Relaxed structures from a DFT study of interstitial H at the threading screw (c-type) dislocation in AlN (P63mc)

They can include metastable forms and reference structures, such as a clean host or a free molecule. Learned potentials proposed many of the starting structures, and made any amorphous part.

The defect in the dipole's cell (Al336HN336, charge -1), relaxed in r2SCAN:
673
Lattice="17.0646 -18.8737 2.4891 20.2065 18.8737 -2.4891 0 0 9.9566" pbc="T T T"
N 26.64 11.687 -1.438
N 15.842 14.333 -1.36
N 17.375 11.675 -1.345
N 23.545 11.704 -1.255
N 20.453 11.699 -1.223
N 18.905 14.412 -1.139
N 22.003 14.411 -1.081
Al 14.229 9.887 -1.014
Al 26.664 9.879 -0.895
N 20.447 17.117 -0.851
Al 15.797 7.223 -0.814
Al 25.097 7.205 -0.755
Al 17.348 9.888 -0.769
Al 15.796 12.549 -0.843
Al 20.447 9.894 -0.662
Al 23.551 9.898 -0.703
Al 25.115 12.58 -0.697
Al 18.894 7.195 -0.638
Al 21.999 7.196 -0.615
Al 18.893 12.593 -0.647
Al 22.002 12.592 -0.597
Al 17.33 15.289 -0.572
Al 17.342 4.506 -0.537
Al 23.563 4.498 -0.49
Al 20.446 4.503 -0.439
Al 20.446 15.286 -0.433
Al 18.897 1.813 -0.198
Al 22.001 1.811 -0.168
Al 25.142 1.783 -0.225
N 4.92 4.512 -0.126
Al 1.808 0.888 0.043
Al 17.318 -0.877 0.121
Al 20.436 -0.877 0.129
Al 4.9 0.885 0.063
Al 32.83 0.905 0.081
Al 35.978 0.883 0.059
N 32.825 4.499 0.117
N 7.982 4.618 0.092
Al 14.125 -0.921 0.211
Al 23.542 -0.873 0.204
Al 7.939 0.928 0.237
N 9.333 2.078 0.165
N 28.036 -2.051 0.333
Al 26.599 -0.896 0.417
N 9.597 7.208 0.412
Al 15.773 -3.577 0.505
Al 6.455 3.598 0.467
Al 25.082 -3.587 0.615
N 29.689 4.444 0.621
N 11.157 4.506 0.594
N 11.152 9.89 0.567
N 29.776 -4.517 0.712
Al 11.059 1.496 0.671
H 27.573 1.458 0.655
Al 12.669 -3.53 0.822
Al 31.303 3.494 0.766
Al 7.978 6.35 0.811
N 12.706 7.203 0.772
N 28.18 7.182 0.84
Al 26.607 -6.332 0.943
Al 29.7 -1.371 0.929
Al 9.446 3.772 0.88
N 14.256 9.893 0.887
N 7.977 -4.485 1.038
N 31.477 -1.945 1.034
N 12.867 1.961 1.046
N 26.629 9.877 1.005
Al 28.097 -3.726 1.057
N 26.582 4.494 1.119
N 14.276 4.554 1.11
N 15.811 7.209 1.087
N 25.062 7.199 1.141
N 17.358 9.898 1.13
N 15.81 12.59 1.053
Al 11.13 -6.287 1.163
N 9.561 -1.739 1.206
Al 29.769 6.246 1.212
Al 11.115 6.304 1.177
N 20.443 9.901 1.239
N 23.532 9.905 1.197
N 25.089 12.599 1.205
Al 9.568 -8.994 1.29
Al 29.739 -6.307 1.295
N 4.899 -4.471 1.322
N 18.893 7.186 1.262
N 21.981 7.192 1.287
Al 12.67 8.998 1.332
N 18.902 12.613 1.252
N 21.994 12.609 1.303
N 17.353 15.323 1.322
N 17.337 4.475 1.362
N 23.517 4.483 1.412
Al 28.219 8.966 1.434
Al 8.014 -6.303 1.531
Al 9.564 -3.621 1.496
N 6.43 -1.772 1.506
N 34.397 -1.732 1.54
N 20.428 4.478 1.462
Al 14.226 11.686 1.476
N 20.45 15.311 1.466
Al 31.322 -3.671 1.596
N 3.349 -1.765 1.634
N 15.762 1.748 1.6
N 27.889 1.728 1.639
Al 28.139 3.587 1.564
Al 12.7 3.68 1.567
Al 14.233 6.344 1.587
Al 26.645 6.296 1.611
Al 15.786 9.006 1.626
Al 26.651 11.648 1.643
N 18.865 1.77 1.703
N 21.949 1.773 1.736
N 24.975 1.763 1.679
Al 25.098 8.987 1.704
Al 17.34 11.689 1.734
Al 15.778 14.381 1.702
Al 17.331 6.298 1.826
Al 18.89 8.991 1.799
Al 21.995 8.994 1.83
Al 23.55 11.688 1.823
Al 6.467 -3.609 1.894
N 1.803 0.93 1.943
Al 15.768 3.607 1.932
Al 20.439 6.297 1.927
Al 23.544 6.298 1.87
Al 20.442 11.693 1.853
Al 18.881 14.394 1.936
Al 3.354 -3.596 2.045
N 17.305 -0.929 2.017
N 20.428 -0.922 2.032
N 4.903 0.933 1.968
N 35.954 0.941 1.952
N 32.735 1.02 2.015
Al 25.081 3.601 1.996
Al 21.997 14.385 1.996
N 14.097 -0.975 2.132
N 23.542 -0.927 2.115
Al 32.784 -0.894 2.138
N 7.943 0.94 2.1
Al 18.877 3.604 2.102
Al 21.983 3.606 2.128
Al 7.886 -0.888 2.206
Al 10.681 -0.732 2.188
Al 29.244 0.591 2.196
Al 14.131 0.947 2.202
Al 20.437 17.077 2.225
N 18.877 -14.367 2.294
N 18.875 -3.607 2.289
N 21.99 -3.607 2.333
N 26.63 -0.963 2.313
Al 1.794 -0.904 2.331
Al 4.892 -0.909 2.308
Al 35.947 -0.898 2.305
N 15.756 -14.362 2.357
N 15.756 -3.615 2.401
Al 17.31 0.912 2.362
Al 20.415 0.914 2.417
N 10.964 0.986 2.423
N 6.474 3.623 2.373
N 17.322 -11.679 2.484
N 20.432 -11.672 2.473
N 18.879 -8.982 2.517
N 17.322 -6.294 2.499
N 20.434 -6.288 2.464
N 25.099 -3.621 2.521
Al 23.481 0.922 2.452
Al 26.393 0.859 2.458
N 14.203 -11.673 2.646
N 23.526 -11.641 2.607
N 15.77 -8.996 2.615
N 21.984 -8.971 2.567
N 23.547 -6.296 2.582
Al 3.354 1.786 2.64
N 14.211 -6.336 2.685
N 12.641 -3.681 2.728
Al 15.746 -1.766 2.745
Al 18.875 -1.777 2.7
Al 21.987 -1.777 2.747
Al 34.387 1.791 2.67
N 9.552 3.695 2.738
N 31.29 3.678 2.691
N 8.024 6.327 2.71
Al 17.321 -15.287 2.819
Al 20.424 -15.291 2.825
N 25.101 -8.99 2.76
N 26.649 -6.319 2.844
N 29.729 -1.131 2.823
Al 6.435 1.787 2.756
Al 14.216 -15.287 2.947
N 11.074 -11.683 2.947
N 12.642 -8.99 2.859
N 28.179 -3.675 2.949
Al 25.09 -1.789 2.918
Al 4.909 4.489 2.95
Al 18.879 -12.591 3.007
Al 17.332 -4.475 2.983
Al 20.433 -4.471 2.95
Al 9.492 1.847 3.035
Al 15.776 -12.59 3.088
Al 21.972 -12.583 3.071
Al 17.336 -9.893 3.128
Al 20.429 -9.882 3.108
Al 18.885 -7.179 3.081
Al 21.977 -7.171 3.127
N 11.084 -6.302 3.064
Al 23.531 -4.478 3.066
N 11.155 6.278 3.077
N 29.734 6.318 3.112
Al 23.515 -9.866 3.237
N 9.531 -8.991 3.189
Al 15.793 -7.203 3.188
N 29.775 -6.295 3.195
Al 14.246 -4.538 3.177
Al 7.977 4.523 3.223
Al 32.887 4.536 3.154
N 12.705 8.974 3.232
Al 12.664 -12.592 3.313
Al 14.229 -9.89 3.295
Al 25.07 -7.193 3.32
Al 12.732 -1.959 3.319
Al 31.328 1.962 3.289
N 28.188 8.994 3.336
N 7.955 -6.33 3.431
Al 26.595 -4.519 3.373
N 9.425 -3.725 3.366
Al 28.174 -1.85 3.359
N 14.262 11.673 3.375
Al 26.631 -9.876 3.494
Al 12.679 -7.204 3.46
N 31.325 -3.575 3.488
N 12.669 3.522 3.465
N 28.058 3.763 3.451
N 14.246 6.273 3.482
N 26.591 6.352 3.511
Al 9.563 7.195 3.483
N 15.805 8.977 3.524
N 26.633 11.674 3.544
Al 11.118 -9.905 3.587
Al 28.183 -7.189 3.62
N 25.071 9.007 3.603
Al 11.12 9.89 3.646
N 17.367 11.678 3.631
N 15.843 14.367 3.59
Al 11.102 -4.515 3.655
Al 11.072 4.496 3.691
Al 29.725 4.531 3.674
N 17.344 6.27 3.724
N 18.902 8.978 3.698
N 21.99 8.99 3.731
N 23.543 11.707 3.724
Al 9.565 -7.215 3.815
Al 29.724 -4.508 3.792
N 6.428 -3.575 3.803
N 10.968 -1.38 3.791
N 29.612 1.375 3.779
N 15.783 3.564 3.823
N 20.437 6.277 3.826
N 23.524 6.284 3.772
N 20.453 11.696 3.754
N 18.911 14.401 3.838
N 3.339 -3.568 3.945
N 25.054 3.575 3.9
Al 12.66 7.192 3.861
Al 28.209 7.199 3.915
N 22.007 14.41 3.897
N 32.805 -0.819 4.045
N 18.881 3.575 4
N 21.973 3.577 4.027
Al 14.225 9.884 3.966
Al 31.127 -1.762 4.147
N 7.908 -0.869 4.054
N 14.126 0.866 4.117
Al 26.659 9.876 4.086
Al 15.791 12.57 4.121
N 20.465 17.11 4.125
Al 7.966 -4.597 4.152
Al 9.29 -2.058 4.193
N 1.795 -0.873 4.23
N 4.883 -0.874 4.208
N 35.955 -0.865 4.2
Al 27.936 2.057 4.24
Al 14.196 4.489 4.164
Al 26.59 4.608 4.219
Al 15.774 7.193 4.164
Al 25.083 7.226 4.226
Al 17.338 9.884 4.206
N 17.308 0.878 4.255
N 20.423 0.884 4.316
N 26.519 0.861 4.279
Al 12.464 1.769 4.28
Al 18.883 7.191 4.338
Al 20.442 9.892 4.316
Al 23.546 9.903 4.276
Al 18.893 12.587 4.33
Al 25.115 12.583 4.282
Al 4.898 -4.502 4.4
N 23.514 0.887 4.355
Al 17.312 4.496 4.438
Al 21.99 7.198 4.364
Al 22.001 12.592 4.382
Al 17.342 15.275 4.407
N 3.392 1.815 4.54
Al 20.431 4.502 4.539
Al 23.54 4.506 4.489
Al 20.452 15.282 4.544
Al 6.432 -1.809 4.641
N 15.812 -1.821 4.641
N 18.903 -1.805 4.599
N 22.022 -1.803 4.648
Al 34.349 -1.785 4.587
Al 15.709 1.805 4.619
N 34.485 1.855 4.557
N 20.431 -15.257 4.726
N 17.319 -15.25 4.718
Al 3.344 -1.805 4.718
N 6.525 1.811 4.657
N 14.204 -15.233 4.839
N 25.18 -1.796 4.824
Al 18.862 1.811 4.774
Al 21.973 1.818 4.825
Al 25.066 1.829 4.824
N 18.883 -12.57 4.906
N 17.34 -4.5 4.882
N 20.452 -4.49 4.852
N 9.706 1.856 4.893
N 4.946 4.504 4.853
N 15.769 -12.562 4.987
N 21.99 -12.566 4.972
N 17.336 -9.887 5.028
N 20.442 -9.876 5.009
N 18.892 -7.186 4.981
N 22.002 -7.179 5.028
N 23.575 -4.489 4.97
Al 1.829 0.89 5.019
Al 36.011 0.899 5.016
N 32.933 4.653 5.048
Al 17.314 -17.082 5.117
N 23.545 -9.87 5.137
N 15.795 -7.22 5.086
N 14.273 -4.609 5.073
Al 17.355 -0.879 5.09
Al 20.455 -0.877 5.109
Al 4.94 0.882 5.052
Al 32.994 0.939 5.139
N 31.603 2.123 5.131
N 8.062 4.516 5.113
N 12.655 -12.528 5.201
N 14.215 -9.868 5.192
N 25.111 -7.195 5.217
N 12.916 -2.071 5.153
Al 14.309 -0.925 5.236
Al 23.574 -0.868 5.188
Al 8.133 0.922 5.165
N 26.682 -4.504 5.263
N 28.393 -1.76 5.298
Al 15.774 -14.386 5.439
Al 18.877 -14.389 5.372
N 26.664 -9.887 5.393
N 12.653 -7.199 5.362
Al 18.897 -3.572 5.368
Al 22.002 -3.567 5.413
Al 26.723 -0.81 5.422
N 9.61 7.196 5.381
N 11.093 -9.878 5.487
N 28.226 -7.201 5.519
Al 20.441 -6.268 5.543
Al 15.798 -3.592 5.467
Al 6.481 3.58 5.462
N 11.153 9.882 5.545
Al 17.336 -11.69 5.562
Al 20.429 -11.682 5.551
Al 18.888 -8.979 5.595
Al 21.98 -8.968 5.648
Al 17.346 -6.281 5.573
N 11.091 -4.498 5.555
Al 25.107 -3.556 5.614
Al 11.184 -1.502 5.647
Al 29.875 1.529 5.625
N 11.179 4.501 5.585
N 29.739 4.557 5.554
Al 14.233 -11.672 5.716
Al 23.515 -11.666 5.695
Al 15.798 -8.999 5.694
N 9.538 -7.196 5.715
Al 23.542 -6.267 5.663
N 29.796 -4.515 5.683
Al 25.081 -8.981 5.838
Al 14.271 -6.346 5.776
Al 9.581 3.526 5.802
Al 31.438 3.845 5.801
Al 8.019 6.294 5.781
N 12.703 7.19 5.758
N 28.176 7.217 5.819
Al 12.678 -8.993 5.935
Al 26.638 -6.285 5.919
Al 12.801 -3.771 5.857
N 14.257 9.88 5.864
Al 11.118 -11.679 6.024
Al 28.205 -3.558 5.979
N 9.375 -1.959 6.006
N 14.265 4.486 6.046
N 26.636 9.908 5.986
N 15.833 12.55 6.02
Al 11.129 -6.303 6.127
N 7.965 -4.549 6.056
N 31.359 -1.8 6.107
N 28.112 1.963 6.084
N 26.561 4.574 6.092
N 15.806 7.188 6.059
N 25.061 7.226 6.123
N 17.362 9.879 6.105
N 12.684 1.737 6.213
Al 11.113 6.284 6.166
Al 29.774 6.314 6.212
N 18.896 7.181 6.239
N 20.447 9.898 6.218
N 23.533 9.915 6.175
N 18.91 12.602 6.232
N 25.1 12.613 6.181
Al 9.57 -8.995 6.265
Al 29.737 -6.292 6.283
N 4.899 -4.466 6.3
N 17.341 4.477 6.341
N 21.985 7.191 6.265
Al 12.672 8.987 6.31
N 22 12.611 6.281
N 17.371 15.302 6.315
N 20.44 4.475 6.44
N 23.534 4.477 6.39
Al 28.22 8.995 6.419
Al 14.234 11.672 6.447
N 20.463 15.309 6.444
Al 8.009 -6.342 6.532
Al 9.543 -3.682 6.524
Al 31.318 -3.631 6.512
N 34.434 -1.772 6.489
N 6.478 -1.745 6.538
N 15.818 1.777 6.522
Al 12.68 3.619 6.501
Al 14.228 6.3 6.54
N 3.367 -1.763 6.62
Al 28.164 3.715 6.552
Al 26.641 6.339 6.624
Al 15.785 8.99 6.599
Al 26.672 11.687 6.623
Al 29.875 -0.967 6.738
N 18.897 1.773 6.675
N 22.008 1.773 6.722
N 25.16 1.761 6.717
Al 25.101 9.01 6.687
Al 17.354 11.664 6.711
Al 15.824 14.308 6.695
Al 17.333 6.297 6.804
Al 23.552 6.3 6.848
Al 18.896 8.984 6.777
Al 22 8.995 6.808
Al 20.451 11.69 6.832
Al 23.559 11.697 6.801
Al 6.473 -3.604 6.873
N 1.844 0.93 6.92
N 4.954 0.934 6.947
N 36.042 0.939 6.918
Al 15.777 3.611 6.91
Al 20.444 6.295 6.905
Al 18.901 14.383 6.917
N 17.352 -17.048 7.013
Al 3.36 -3.595 7.027
N 17.351 -0.927 6.995
N 20.459 -0.919 7.009
N 33.081 0.927 6.986
Al 25.121 3.623 6.997
Al 22.011 14.387 6.974
N 14.302 -0.941 7.103
N 23.585 -0.92 7.081
Al 32.902 -0.897 7.12
N 8.157 0.978 7.085
Al 18.889 3.605 7.077
Al 22.003 3.606 7.113
Al 8.109 -0.945 7.151
Al 11.584 0.706 7.19
Al 14.37 0.885 7.217
Al 20.46 17.075 7.202
N 18.894 -14.366 7.273
N 15.784 -14.35 7.339
N 18.893 -3.605 7.269
N 22.007 -3.601 7.312
Al 1.813 -0.904 7.309
Al 4.93 -0.907 7.291
N 26.778 -0.912 7.316
Al 35.972 -0.901 7.269
N 30.174 0.795 7.26
Al 17.358 0.915 7.337
N 20.443 -6.288 7.443
N 15.78 -3.617 7.373
N 11.27 -1.009 7.415
Al 20.457 0.917 7.394
Al 23.592 0.928 7.427
N 6.497 3.62 7.357
N 17.336 -11.672 7.462
N 20.445 -11.675 7.452
N 18.888 -8.981 7.496
N 21.996 -8.978 7.547
N 17.334 -6.294 7.474
N 25.126 -3.593 7.506
Al 26.854 1.051 7.508
N 23.551 -11.672 7.591
N 14.235 -11.625 7.616
N 15.783 -8.98 7.594
N 23.556 -6.288 7.561
Al 3.388 1.786 7.615
N 31.351 3.731 7.646
N 25.105 -8.996 7.735
N 14.228 -6.32 7.677
N 12.697 -3.696 7.718
Al 18.905 -1.774 7.682
Al 22.019 -1.767 7.724
Al 6.51 1.769 7.692
Al 34.532 1.795 7.691
Al 31.591 1.886 7.709
N 9.611 3.68 7.707
N 8.037 6.337 7.672
Al 17.339 -15.284 7.799
Al 20.442 -15.292 7.803
N 12.65 -8.972 7.836
N 26.656 -6.329 7.81
Al 15.818 -1.782 7.766
Al 14.236 -15.26 7.913
N 11.091 -11.646 7.93
Al 20.447 -4.469 7.929
N 28.218 -3.687 7.866
Al 25.147 -1.729 7.875
Al 4.922 4.482 7.932
Al 18.889 -12.59 7.985
N 11.088 -6.274 8.029
Al 17.348 -4.478 7.958
Al 23.55 -4.463 8.046
Al 12.758 -1.853 8.029
Al 15.788 -12.575 8.061
Al 21.985 -12.592 8.053
Al 17.343 -9.888 8.107
Al 20.437 -9.884 8.087
Al 18.893 -7.178 8.059
Al 21.987 -7.172 8.104
N 11.16 6.3 8.067
N 29.752 6.306 8.109
Al 23.527 -9.884 8.213
N 9.534 -8.964 8.167
Al 15.806 -7.192 8.175
N 29.775 -6.308 8.183
Al 14.276 -4.52 8.205
Al 8.006 4.537 8.152
Al 32.91 4.534 8.18
N 12.708 8.984 8.21
Al 12.714 -12.505 8.303
Al 14.244 -9.86 8.275
Al 25.075 -7.198 8.292
Al 26.619 -4.53 8.313
Al 9.524 1.957 8.29
N 28.189 8.987 8.318
N 14.266 11.67 8.347
Al 12.684 -7.187 8.434
N 7.994 -6.268 8.428
N 31.405 -3.71 8.402
N 9.575 -3.525 8.421
N 12.821 3.724 8.37
N 28.134 3.719 8.359
N 14.286 6.328 8.441
Al 26.633 -9.889 8.47
Al 28.113 -1.949 8.453
N 26.603 6.317 8.514
Al 9.565 7.198 8.466
N 15.817 8.994 8.499
Al 11.123 -9.874 8.569
Al 28.183 -7.197 8.601
N 29.847 -1.291 8.606
N 25.078 9.002 8.584
Al 11.119 9.884 8.624
Al 11.172 -4.498 8.654
Al 11.145 4.513 8.652
Al 29.736 4.473 8.658
N 17.356 6.28 8.706
N 23.528 6.279 8.746
N 18.908 8.979 8.678
N 21.993 8.99 8.709
Al 9.581 -7.189 8.807
Al 29.75 -4.514 8.76
N 6.458 -3.559 8.765
N 11.286 1.367 8.781
N 15.814 3.577 8.819
N 20.444 6.277 8.804
Al 12.677 7.206 8.828
N 3.357 -3.567 8.926
N 25.073 3.565 8.886
Al 28.217 7.178 8.896
N 32.919 -0.869 8.993
N 18.9 3.576 8.976
N 21.987 3.578 9.009
Al 8.045 -4.488 9.112
N 8.118 -0.864 9.066
N 14.345 0.867 9.062
Al 31.48 -2.011 9.156
Al 9.779 -1.767 9.222
N 1.816 -0.875 9.208
N 4.936 -0.873 9.184
N 35.985 -0.869 9.172
Al 29.907 0.592 9.176
N 17.364 0.88 9.236
Al 12.961 2.055 9.192
Al 26.69 4.495 9.173
Al 14.277 4.595 9.163
N 20.444 0.882 9.29
N 23.536 0.873 9.313
Al 4.927 -4.489 9.376
N 26.663 0.791 9.383
N 3.361 1.816 9.514
Al 6.535 -1.801 9.559
N 18.875 -1.804 9.582
N 21.994 -1.806 9.625
Al 34.414 -1.796 9.592
N 6.444 1.827 9.587
N 31.299 1.816 9.598
N 34.419 1.819 9.591
N 20.447 -15.256 9.703
N 17.339 -15.25 9.701
Al 3.377 -1.802 9.689
N 15.736 -1.805 9.667
Al 15.814 1.811 9.66
N 14.23 -15.238 9.821
N 20.437 -4.49 9.829
N 25.09 -1.838 9.771
N 18.887 -12.567 9.885
N 17.315 -4.492 9.861
N 23.549 -4.506 9.945
N 12.556 -1.855 9.886
N 15.776 -12.554 9.962
N 21.994 -12.572 9.952
N 17.33 -9.876 10.007
N 20.438 -9.877 9.987
N 18.881 -7.182 9.96
N 21.99 -7.184 10.004
Al 17.362 -17.083 10.099
N 23.539 -9.877 10.111
N 15.771 -7.189 10.072
N 14.195 -4.511 10.095
N 12.676 -12.527 10.203
N 14.215 -9.86 10.175
N 25.09 -7.222 10.191
N 26.624 -4.594 10.213
N 12.64 -7.188 10.332
Al 18.881 -3.571 10.346
Al 15.789 -14.376 10.411
Al 18.89 -14.386 10.35
N 26.662 -9.889 10.372
Al 21.987 -3.571 10.388
Al 17.338 -11.683 10.54
Al 20.432 -11.683 10.529
N 11.094 -9.874 10.467
N 28.217 -7.211 10.502
Al 20.432 -6.268 10.52
N 11.07 -4.499 10.547
Al 18.884 -8.976 10.573
Al 21.976 -8.972 10.623
Al 17.334 -6.272 10.556
Al 23.53 -6.278 10.637
Al 14.246 -11.664 10.706
Al 23.52 -11.671 10.664
Al 15.79 -8.98 10.675
N 9.54 -7.189 10.704
Al 14.23 -6.292 10.75
Al 25.072 -8.995 10.815
Al 12.676 -8.982 10.915
Al 11.123 -11.679 11.007
N 17.322 -17.056 12
